Calculations on Rb₂K₂SeS (space group Pmn2₁) (biaxial ε∥ = +0.5%, (010) plane) with PBEsol yield a lowest optical phonon at the zone centre (negative if imaginary) of 44.39 cm⁻¹, a mean electronic relative permittivity of 3.706 and a long-wavelength refractive index (mean over directions) of 1.925.
With PET-OMat-S (machine-learned potential), we obtain for SrNiCu₂ (space group R3m) an elastic constant C44 of 12.96 GPa, a Poisson's ratio (Hill average) of 0.308, a longitudinal speed of sound in a polycrystal of 4.032 km/s, a transverse speed of sound in a polycrystal of 2.125 km/s and an elastic Debye temperature of 263.0 K.
Calculations on MgZn6Se7 (space group R3m) with PBEsol yield a hole mass (harmonic mean over directions) of 0.275 m_e, a shear modulus (Hill average) of 25.58 GPa, a Young's modulus (Hill average) of 67.46 GPa, an elastic constant C11 of 103.3 GPa and an elastic constant C12 of 44.17 GPa.
With GW (G₀W₀@LDA), we obtain for Cs₂AsF₅ (space group I4mm) a calculated smallest direct gap of 7.639 eV.
With HSE06, we obtain for Sn₄Te₄SeS (space group P2/m) a calculated band gap of 0.00 eV.
In the lab, GaTe (P63/mmc) shows a = 4.06, c = 16.96 Å (GaS type). In the lab, GaTe (monoclinic, C2/m) shows a density of 5.44 g/cm³. Calculations on hexagonal GaTe (space group P63/mmc) with r2SCAN+D3(BJ) yield a lattice constant a of 4.069 Å, a lattice constant c of 17.01 Å, a density of 5.376 g/cm³, a mean distance to the nearest neighbour of 2.544 Å, a shortest distance from Te to its first shell of neighbours of 2.664 Å and a longest distance from Te to its first shell of neighbours of 2.664 Å.
Calculations on AcLuS₃ (space group Cmcm) with r2SCAN (remark: without LO-TO splitting) yield a top optical phonon of 352 cm⁻¹.
Calculations on AgBaIrH6 (space group F-43m) with DD-RSH-CAM yield a calculated band gap of 5.44 eV.
Calculations on ZnTe (+1.6% strain along [111], no Poisson relaxation) with r2SCAN yield a mean distance to the nearest neighbour of 2.658 Å, a shortest distance from Te to its first shell of neighbours of 2.658 Å and a longest distance from Te to its first shell of neighbours of 2.673 Å.
Calculations on MgHg2S3 (space group Immm) with r2SCAN yield a density of states within about 0.2 eV of the Fermi level of 0.231 states/eV per atom.
Calculations on rhombohedral perovskite KNbO₃ (ε_biax = +1% in the (101̄0) plane, all other strains zero) with PET-OMat-S (machine-learned potential) yield an energy relative to the unstrained cell of 1.764 meV/atom and a mean in-plane stress, positive in tension of 2.040 GPa.
With rVV10, we obtain for Pb₄Br₄I₃Cl (space group Cm) a mean electron mass of 0.39 electron masses.
With LDA, we obtain for HfMoS2Te2 (space group P3m1) an energy of formation of -0.82 eV per atom.
Calculations on LaRh (space group P2₁/m) with r2SCAN+SOC yield a density of states within about 0.4 eV of the Fermi level of 0.459 states/eV per atom.
Calculations on ZrInSn (space group Cmcm) with r2SCAN yield a lattice constant a of 4.170 Å, a lattice constant b of 15.57 Å, a lattice constant c of 4.197 Å, a density of 7.915 g/cm³ and a mean distance to the nearest neighbour of 2.971 Å.
Calculations on CaRuCoSi₂ (space group I4̄m2) with LAK yield a density of states within about 0.2 eV of the Fermi level of 0.541 states/eV per atom.
Calculations on Zr₂TiZn (space group P4₂/mmc) with WC (remark: doubtful: it includes the strain energy of another functional's geometry) yield an energy of formation of -0.12 eV per atom.
With r2SCAN, we obtain for MgNi₂Ga (space group P6₃/mmc) a density of 6.364 g/cm³, a mean distance to the nearest neighbour of 2.440 Å, a lattice constant a of 4.027 Å, a lattice constant c of 7.856 Å and a mean distance from the Mg site to its 2 nearest neighbours of 2.560 Å.
With WC, we obtain for ScInAl₂N₄ (space group C2/m) (remark: doubtful: it includes the strain energy of another functional's geometry) an energy of formation of -1.03 eV per atom.
With LAK, we obtain for MgYAg₂ (space group Fm3̄m) a density of states within about 0.2 eV of the Fermi level of 0.730 states/eV per atom and a mean Fermi velocity of 5.087 10⁵ m/s.
Calculations on YGeS (space group P4/nmm) with optB88-vdW yield a volume of 21.1 Å³ per atom.
Calculations on Mg₂Cd₂SeS₃ (space group Imm2) with PBEsol yield a bulk modulus of 78 GPa.
With PBEsol, we obtain for Sc3Al4Ge2 (space group P-62m) a resistivity at 300 K of 70.3 μΩ cm.
With r2SCAN+D3(BJ), we obtain for SbOCl₂Br (space group C2/m) a lowest optical phonon at the zone centre (negative if imaginary) of 39.66 cm⁻¹.